Simulation summary

r2SCAN run on hexagonal Y8Ni (space group P-62m) (remark: doubtful: it includes the strain energy of another functional's geometry) finished: formation energy per atom = -0.06 eV atom⁻¹
PET-OMat-S (machine-learned potential) run on cubic Sc2Ni6B (space group Fm-3m) finished: formation energy per atom = -0.52 eV atom⁻¹
HSE06 run on cubic K3WS4 (space group I-43m) (remark: doubtful: it includes the strain energy of another functional's geometry) finished: formation energy per atom = -0.98 eV atom⁻¹
MACE-MPA-0+D3(BJ) (machine-learned potential) run on Mg2SeI2 (space group R-3m) finished: formation energy per atom = -1.35 eV atom⁻¹
PET-OMat-S (machine-learned potential) run on CaZn2GaAl (space group I-4m2) finished: formation energy per atom = -0.30 eV atom⁻¹
PET-OMat-S (machine-learned potential) run on monoclinic ordered Zn0.3Cd0.1Hg0.6S0.2Te0.8 (space group Cm) finished: formation energy per atom = -0.28 eV atom⁻¹
HSE06 run on orthorhombic FeOsAl4 (space group Pmc2_1) (remark: doubtful: it includes the strain energy of another functional's geometry) finished: formation energy per atom = -0.31 eV atom⁻¹
r2SCAN run on monoclinic ordered In2Te0.5S0.5 (space group C2/m) finished: formation energy per atom = -0.32 eV atom⁻¹